First-principles data

r2SCAN+rVV10 run on ThSb2 [P4/nmm] finished: formation enthalpy = -0.93 eV/atom
DFT-r2SCAN run on Cs₂RbAs₇ [P1] finished: theoretical VBM–CBM gap = 1.44 eV
r2SCAN+rVV10 run on SrPb₃S₄ [Pm3̄m] finished: cell volume per atom = 26.4 Å³/atom
DFT-r2SCAN run on Mn3Sn2Sb [Cmcm] finished: maximum local magnetic moment = 3.67 μ_B, magnetisation μ_0M = 0.94 T, magnitude of the spin polarization at the Fermi level = 18 %, energy by which FM order is favored over the best competing order = 87.3 meV per magnetic atom
r2SCAN+U run on LiNbO3-type LiUO₃ finished: theoretical VBM–CBM gap = 2.38 eV
r2SCANh run on Ra2AcTaO6 [R-3] finished: net magnetic moment μ = 0.00 μB per atom
RPBE run on cubic magnesium dioxide, compare: mixture finished: V_0 (RPBE) = 10.15 Å³/atom, E_form (GGA-RPBE) = -1.507 eV/atom; vs experiment: formation enthalpy = -148.9 kcal/mol (298 K)
PBEsol against the same mixture run on YPd2Bi [Fm-3m], compare: mixture finished: formation energy with respect to competing phases (PBEsol) = 78 meV atom⁻¹
HSEsol run on RbLiAl₂Se₄ [Pma2] finished: theoretical VBM–CBM gap = 3.09 eV
r2SCAN+rVV10 run on BaMnBeAs₂ [P4/nmm] finished: maximum local magnetic moment = 3.80 μ_B, magnetisation μ_0M = 0.00 T, energy by which FM order is favored over the best competing order = -504 meV per magnetic atom
HSEsol run on KLiGeF₆ [P31c] finished: theoretical VBM–CBM gap = 8.92 eV
DFT-PBE run on HfPd [Pm3̄m] finished: incompressibility = 151 GPa